Calculated properties

When HfIrPt2 (No. 123) is calculated with DFT-r2SCAN, the mean interband ε2 from 800 to 2500 nm is 23.
We ran DFT-r2SCAN on V4Mo3Rh (No. 47) and found that its shear modulus is 90.5 GPa, its Young's modulus is 241 GPa, its Poisson ratio is 0.33, its density is 8.76 g/cm³, its hydrostatic bulk modulus is 241 GPa and its universal anisotropy index is 0.50.
We ran DFT-r2SCAN on YAgS2 (No. 113) and found that its volume is 21.9 Å³/atom.
We ran r²SCAN+rVV10 on Rb2TeSe2 (No. 36) and found that its field gradient Vzz (Te) is -93.9 ×10²¹ V/m², its field gradient's asymmetry (Te) is 0.24, its field gradient Vzz (Se) is 48.3 ×10²¹ V/m² and its field gradient's asymmetry (Se) is 0.07.
When InAl2N3 (No. 36) is calculated with DFT-r2SCAN, the electron mass (along b) is 0.28 m_e, the electron mass (along c) is 0.28 m_e and the electron mass (along a) is 0.29 m_e.
We ran DFT-r2SCAN on ScAg2Ga2 (No. 166) and found that its resistivity times mean free path along worst axis is 21.5 ×10⁻¹⁶ Ω m².
We ran r²SCAN+U on BaVMo2O8 (No. 164) and found that its volume is 16.9 Å³/atom.
We ran DFT-r2SCAN on Rh2ZrGa (Fm-3m) and found that its mean Bader charge (Rh) is -0.98 e, its mean Bader charge (Zr) is 1.70 e and its mean Bader charge (Ga) is 0.27 e.
When Ca2Pd3PtGe4 (No. 115) is calculated with DFT-r2SCAN, the volume is 18.8 Å³/atom.
When CaPd2In5 (No. 71) is calculated with DFT-r2SCAN, the field gradient Vzz (Ca) is 2.53 ×10²¹ V/m², the field gradient's asymmetry (Ca) is 0.20, the quadrupole coupling size (Ca) is 2.49 MHz, the highest NQR line (Ca) is 0.532 MHz, the field gradient Vzz (Pd) is 1.91 ×10²¹ V/m² and the field gradient's asymmetry (Pd) is 0.47.
We ran DFT-r2SCAN on Rb2PbU3O12 (No. 166) and found that its electron effective mass is 5.90 m_e.
We ran DFT-r2SCAN on Mn5Pd6Au (No. 71) and found that its resistivity times mean free path along worst axis is 35.2 ×10⁻¹⁶ Ω m².
We ran DFT-r2SCAN on KCrH4 (No. 2) and found that its hole mass (at 3° from a) is 6.8 m_e and its hole mass (at 16° from [111]) is 13 m_e.
When Sr3CuTa2O9 (No. 12) is calculated with DFT-HSE06, the computed band gap is 3.80 eV.
When La6N5S (No. 12) is calculated with DFT-r2SCAN, the permittivity at 633 nm (ε1) is 6.7 and the permittivity at 633 nm (ε2) is 2.7.
When Eu2Co2O2SeS (P3m1) is calculated with r²SCAN+U, the Curie Weiss temperature is -165 K.
When TlAg2AuF8 (No. 2) is calculated with DFT-r2SCAN, the electron density of states mass is 0.62 m_e, the effective density of conduction states at 300 K is 1.2e+19 per cm³, the distance to the next conduction band is 0.36 eV, the hole mass is 11 m_e, the hole density of states mass is 15 m_e and the effective density of valence states at 300 K is 1.4e+21 per cm³.
We ran DFT-r2SCAN on Pd2ZnAl2 (No. 127) and found that its volume is 15.1 Å³/atom.
We ran DFT-r2SCAN on VPd9Au2 (No. 123) and found that its bulk modulus is 177 GPa.
We ran DFT-r2SCAN on RuRhPt2 (No. 99) (remark: metallic, and in good metals electrons carry most of the heat) and found that its bulk over shear modulus is 2.14, its longitudinal sound speed is 5.24 km/s, its transverse sound speed is 2.81 km/s, its mean sound speed is 3.14 km/s, its Debye temperature is 384 K and its minimum lattice thermal conductivity is 1.0 W/(m K).
When ScMgPdZn (No. 216) is calculated with DFT-r2SCAN, the absorption of a small sphere in water (400 to 700 nm) is 30 μm²/μm³ and the absorption of a small sphere in water (700 to 1350 nm) is 4.0 μm²/μm³.
When ScZrSb2 (No. 166) is calculated with r²SCAN+rVV10, the mean Bader basin volume (Sc) is 12.1 Å³, the mean Bader basin volume (Zr) is 16.3 Å³ and the mean Bader basin volume (Sb) is 35.4 Å³.
We ran DFT-r2SCAN on BaZn5 (No. 191) and found that its interband ε2 (3 eV) is 10 and its interband ε2 (5 eV) is 3.7.
We ran r²SCAN+rVV10 on C2H8N2S2Zn2 (Pbca) and found that its formation energy is -0.42 eV/atom.
We ran DFT-r2SCAN on CsMg4Pb2 (No. 166) and found that its permittivity at 633 nm (ε1) is 3.4 and its permittivity at 633 nm (ε2) is 21.
When V3WMo4 (No. 123) is calculated with DFT-r2SCAN, the mean Bader basin volume (V) is 10.7 Å³, the mean Bader basin volume (W) is 17.1 Å³ and the mean Bader basin volume (Mo) is 17.1 Å³.
We ran r²SCAN+rVV10 on Sm(NH2SO3)3·H2O (No. 2) and found that its hole mass (at 22° from [1−10]) is 7.3 m_e and its hole mass (at 4° from [110]) is 28 m_e.
We ran DFT-r2SCAN on Sr5Ru2N7 (No. 2) and found that its volume is 17.3 Å³/atom.
When PbBiMnO6 (No. 163) is calculated with DFT-r2SCAN, the states at the Fermi level per eV per atom of its element (Pb 6s) is 0.55, the states at the Fermi level per eV per atom of its element (Pb 6p) is 0.020, the states at the Fermi level per eV per atom of its element (Bi 6s) is 0.028, the states at the Fermi level per eV per atom of its element (Bi 6p) is 0.031, the states at the Fermi level per eV per atom of its element (Mn 3d) is 0.24 and the states at the Fermi level per eV per atom of its element (O 2p) is 0.18.
When Sr3Ga3Si2 (Cmcm) is calculated with DFT-r2SCAN, the mean Bader basin volume (Sr) is 20.7 Å³, the mean Bader basin volume (Ga) is 27.8 Å³ and the mean Bader basin volume (Si) is 29.6 Å³.
When CaPtTeO6 (No. 163) is calculated with DFT-r2SCAN, the electron mass (in the ab plane) is 2.8 m_e and the electron mass (along c) is 27 m_e.
We ran DFT-r2SCAN on copper(II) tantalate (No. 2) and found that its hole mass (at 9° from b) is 2.0 m_e and its hole mass (at 9° from the normal to the ab plane) is 4.7 m_e.